Simulation summary

* 2×1-reconstructed (100) face of germanium with one hydrogen atom chemisorbed on every dimer atom, band of the N-C stretch of CH2 bonded to C and N (mixed with the rock of CH3 bonded to N; the higher in wavenumber of 2 such; one mode per cell) at the reacting site after the step Ge-H* + Hf(NEtMe)4 → Ge-Hf(NEtMe)3* + HNEtMe, 1.3 nm² cell: r2SCAN+rVV10 (remark: the product may have lower forms) wave number (harmonic) 1266 cm-1
* tantalum hemicarbide in P-3m1, Ir incorporated on the Ta sublattice, rich limits set by the pure elements or spontaneous vacancies, ignoring other compounds: RPBE on r2SCAN geometries (remark: not checked against measurements) dissolution energy of Ir from bulk Ir (Ta-rich) 1.81 eV, dissolution energy of Ir from bulk Ir (C-rich) 0.82 eV
* platinum in Fm-3m, manganese replacing platinum at the 60-degree (1/2)⟨110⟩ dislocation, Burgers vector 1/2⟨110⟩, line along ⟨110⟩, glide plane (111), one defect per 8.3 Å of line: PBEsol distance between Mn and its closest neighboring atom in the bulk 2.73 angstrom, Löwdin charge of Mn in the bulk 0.57 e, Hirshfeld-projected atomic moment of manganese at a bulk site, away from the dislocation 3.53 μ_B
* amorphous GaZnO_x (Ga/Zn = 2/1), O atom (bonded to 3 Ga; 2.70 Å from the defect) at an O vacancy holding two H (charge +2; as one H on metal and a hydroxyl; the missing O was bonded to 2 Ga and 1 Zn; nearest metals Zn at 1.7 Å, Ga at 1.8 Å, Ga at 3.1 Å, Ga at 3.3 Å and Ga at 3.3 Å): LAK on r2SCAN geometries (remark: such values missed their lab check; a learned potential made the glass; includes a lasting rearrangement of the glass) ¹⁷O C_Q 5.88 MHz